Computed values

We ran DFT-LDA on SrPtGa₆ [#123] and found that its density of states within about 0.2 eV of the Fermi level is 0.295 states/eV per atom.

When CaEuFe₄Si₄ [#65] is calculated with GGA-PBEsol, the density of states within about 0.2 eV of the Fermi level is 1.320 states/eV per atom, the spin polarisation near the Fermi level is 7.60 % and the largest spin moment on one atom is 6.560 μB.

When Mn3Al [P63/mmc] (on the lattice of Mn3Ga) is calculated with GGA-PBEsol, the density of states within about 0.2 eV of the Fermi level is 1.561 states/eV per atom, the spin polarisation near the Fermi level is 55.23 %, the largest spin moment on one atom is 1.009 μB, the magnetocrystalline anisotropy (positive for an easy axis) is -0.167 meV/atom, the magnetocrystalline anisotropy per volume (positive for an easy axis) is -2.357 MJ/m³ and the orbital moment of the most magnetic element is -0.002 μB.

We ran mBEEF on MnIrO₄ [#10] (-1% biaxial strain in the (100) plane) (remark: doubtful) and found that its density of states within about 0.2 eV of the Fermi level is 0.383 states/eV per atom, its spin polarisation near the Fermi level is 58.95 % and its largest spin moment on one atom is 2.962 μB.

When Ir₅Ni [#123] (on the lattice of Ir5Pt) is calculated with r²SCAN, the density of states within about 0.2 eV of the Fermi level is 1.103 states/eV per atom.

When CaAgSn₂ [#129] is calculated with vdW-DF-cx, the density of states within about 0.2 eV of the Fermi level is 0.484 states/eV per atom.

We ran GGA-PBEsol on Mn₂Fe₃Ni₂ [#107] (remark: doubtful: the cells may be in different spin or electronic states, so their differences needn't come from the stated change) and found that its density of states within about 0.2 eV of the Fermi level is 1.132 states/eV per atom, its spin polarisation near the Fermi level is -20.55 % and its largest spin moment on one atom is 2.283 μB.

When TaPt₂S₄Te₂ [#12] (+4.5% biaxial strain in the (001) plane, other dimensions held) is calculated with GGA-PBEsol, the density of states within about 0.2 eV of the Fermi level is 0.542 states/eV per atom, the energy relative to the unstrained cell is 38.83 meV/atom and the mean in-plane stress, positive in tension is 5.924 GPa.

We ran GGA-PBEsol on Mn₂CoIn [#216] (+3.6% biaxial strain in the (001) plane) (remark: doubtful) and found that its density of states within about 0.2 eV of the Fermi level is 0.725 states/eV per atom, its mean Fermi velocity is 2.081 10⁵ m/s, its spin polarisation near the Fermi level is -7.23 %, its largest spin moment on one atom is 3.190 μB, its magnetocrystalline anisotropy (positive for an easy axis) is -0.053 meV/atom and its magnetocrystalline anisotropy per volume (positive for an easy axis) is -0.626 MJ/m³.

We ran BLYP on YZn₃Al₂ [#65] (on the lattice of YCu3Al2) and found that its density of states within about 0.2 eV of the Fermi level is 0.405 states/eV per atom.

We ran AM05 on Ti3Nb3Pt2 [Pmm2] and found that its density of states within about 0.2 eV of the Fermi level is 0.705 states/eV per atom.

When Cd₄S₃Te [#65] is calculated with HSE, the density of states within about 0.2 eV of the Fermi level is 0.053 states/eV per atom.

We ran GGA-PBEsol on Mn4GaC2As [P-6m2] (at 1.5 GPa) and found that its density of states within about 0.2 eV of the Fermi level is 0.582 states/eV per atom, its spin polarisation near the Fermi level is -24.13 % and its largest spin moment on one atom is 1.740 μB.

We ran GGA-PBEsol on Mo₂RhCu₅ [#38] (on the lattice of Mo2RhCo5) and found that its density of states within about 0.2 eV of the Fermi level is 0.683 states/eV per atom.

As measured, MnSe2 (pyrite, Pa-3) has an ordered moment of 5 μB (for Mn). When MnSe2 [P-3m1] is calculated with DFT-LDA, the density of states within about 0.2 eV of the Fermi level is 0.685 states/eV per atom, the mean Fermi velocity is 3.281 10⁵ m/s, the spin polarisation near the Fermi level is -37.27 %, the largest spin moment on one atom is 2.326 μB, the magnetocrystalline anisotropy (positive for an easy axis) is -0.016 meV/atom and the magnetocrystalline anisotropy per volume (positive for an easy axis) is -0.140 MJ/m³.

We ran HISS on ZrFeSi [#129] (on the lattice of LuFeSi) and found that its density of states within about 0.2 eV of the Fermi level is 0.283 states/eV per atom.

When V5Pd [P4/mmm] (+0.8% biaxial strain in the (001) plane) is calculated with r²SCAN, the density of states within about 0.2 eV of the Fermi level is 1.023 states/eV per atom, the energy relative to the unstrained cell is 1.447 meV/atom and the mean in-plane stress, positive in tension is 2.356 GPa.

We ran HSE on MoVGaC [P-3m1] and found that its density of states within about 0.2 eV of the Fermi level is 0.316 states/eV per atom.

When Ta4Pd3Au [Pm] (-0.5% biaxial strain in the (100) plane) is calculated with DFT-LDA, the density of states within about 0.2 eV of the Fermi level is 0.728 states/eV per atom.

We ran DFT-LDA on NbPt₂SSe₅ [#156] and found that its density of states within about 0.2 eV of the Fermi level is 0.310 states/eV per atom.

When Sc2PtAl4Ge2 [I4/mmm] is calculated with r²SCAN, the density of states within about 0.2 eV of the Fermi level is 0.365 states/eV per atom.

When Ga₂AlN₂P [#156] (at 10 GPa) is calculated with r²SCAN, the density of states within about 0.2 eV of the Fermi level is 0.082 states/eV per atom.

When CuAg [#51] is calculated with r²SCAN, the density of states within about 0.2 eV of the Fermi level is 0.319 states/eV per atom.

When Cd₃In [#221] is calculated with WC, the density of states within about 0.2 eV of the Fermi level is 0.353 states/eV per atom and the mean Fermi velocity is 14.06 10⁵ m/s.

When Hf4VC2N3 [I4mm] is calculated with AM05, the density of states within about 0.2 eV of the Fermi level is 0.403 states/eV per atom.

We ran GGA-PBEsol on Ti₅Ir₃Ga₂ [#156] and found that its density of states within about 0.2 eV of the Fermi level is 1.050 states/eV per atom.

When Cu₄SnO₅ [#87] is calculated with r²SCAN, the density of states within about 0.2 eV of the Fermi level is 0.517 states/eV per atom.

When Ca₂AgHgAs₂ [#187] is calculated with r²SCAN, the density of states within about 0.2 eV of the Fermi level is 0.230 states/eV per atom.

We ran GGA-PBEsol on SnGe₂STe₂ [#164] and found that its density of states within about 0.2 eV of the Fermi level is 0.032 states/eV per atom.

We ran GGA-PBEsol on TiRhCoCu [#216] and found that its density of states within about 0.2 eV of the Fermi level is 1.102 states/eV per atom, its mean Fermi velocity is 2.006 10⁵ m/s, its spin polarisation near the Fermi level is -46.68 %, its shear modulus (Hill average) is 56.09 GPa, its Young's modulus (Hill average) is 154.5 GPa and its elastic constant C11 is 237.7 GPa.

We ran MS0 on CuZnGa₂ [#63] and found that its density of states within about 0.2 eV of the Fermi level is 0.243 states/eV per atom.

We ran GGA-PBEsol on PbHg₄SSe₄ [#160] and found that its density of states within about 0.2 eV of the Fermi level is 0.333 states/eV per atom.